ordered In₀.₅Ga₀.₂₅Al₀.₂₅Sb₀.₇₅P₀.₂₅ (No. 8) by DFT-r2SCAN => V/N 30 Å³ per atom
Au2ZnSnSTe3 (Cm) by DFT-r2SCAN => V/N 29 Å³ per atom
FrLuSe₂ (No. 166) by HISS => V/N 32 Å³ per atom
MgPb₃SnSe₅ (No. 160) by PET-OMAD-S (machine-learned potential) => V/N 26 Å³ per atom
LiAgSe (No. 216) by rSCAN => V/N 20 Å³ per atom
Sr₂TiAlO₆ (No. 225) by HSE12+SOC => V/N 11 Å³ per atom
In₃BAsSb₃ (No. 160) by DFT-PBEsol => V/N 29 Å³ per atom
MgIr₃ (No. 44) by DFT (LDA) => V/N 14 Å³ per atom
ScGa₅N₆ (No. 8) by DFT-PBEsol => V/N 12 Å³ per atom
HfPd2Au (I4/mmm) by DFT-r2SCAN => V/N 16 Å³ per atom
TaNiSi (No. 216), under biaxial strain of -1% in the (001) plane by DFT (LDA) => V/N 14 Å³ per atom
Sr2TaNbO7 (Cm) by DFT-PBEsol => V/N 18 Å³ per atom
HfVS₄ (No. 10) by rVV10 => V/N 20 Å³ per atom
CaPdTe (No. 216) by DFT-r2SCAN => V/N 25 Å³ per atom
MgZn₂S₃ (No. 156) by PET-OMAD-S (machine-learned potential) => V/N 20 Å³ per atom
MoV₂N (No. 12) by r²SCAN+SOC => V/N 12 Å³ per atom